Simulation summary

In2GeSTe2(1 0 0) surface (I4mm), 8.4 Å thick
functional: HSEsol
calculated direct gap Eg,dir: 0.741 eV

wurtzite cadmium(II) selenide (P6_3mc), Si incorporated on the Se sublattice, 1 out of 18
functional: DFT (r2SCAN)
length of lattice vector a: 4.338 angstrom
c: 7.084 angstrom
average distance from the dopant site to its 4 nearest neighbors: 2.606 angstrom
ΔV_atom/V_atom: 0.004 %

GaAl4AsSb4(11-20) surface (R3m), 6.4 Å thick
functional: hybrid DFT (HSE06)
ionization potential: 5.3 eV

SnSi3 (P3m1), neutral vacant Si site (site 5 of 9), 48-site supercell
functional: hybrid DFT (HSE06)
electronic density of states near the Fermi level (within about 0.4 eV): 0.104 states/eV per atom